DFT results

1. (2×1)-reconstructed silicon (100) surface with one fluorine atom bonded to each dimer atom, recoil ejection of SiF from the surface, SiF fragment given one common velocity, bound to the surface by 3 Si-Si bonds with its Si 1.51 Å lower than the top atom of the slab, 50° off the outward normal along a random unobstructed azimuth, 1.18 nm² lateral cell, 0 K: r²SCAN molecular dynamics (remark: not checked against measurements) estimated final outward KE of escaped SiF₂ following a recoil of 8.608 eV 0.59 eV, estimated final outward KE of escaped SiF₂ following a recoil of 10.91 eV 1.37 eV, estimated final outward KE of escaped SiF₂ following a recoil of 14.04 eV 2.15 eV